Mo6GaAs (space group Pm-3), (001) biaxial strain, ε∥ = +2%, ε⊥ = 0; DFT (PBE); theoretical E_gap 0.00 eV
Al3PAsSb (space group Cm); DFT (PBEsol); average electron effective mass 0.32 mₑ